First-principles data

crystal & symmetry & functional & ρ [g cm⁻³] & E$_{hull}$ (compound itself excluded from the hull) [meV atom⁻¹] & total density of states (TDOS) at E$_{F}$ [per eV per atom] \\
\hline
tetragonal TmPd15In4 & P4/mmm & DFT-r2SCAN & 11.46 & 25 & 0.70 \\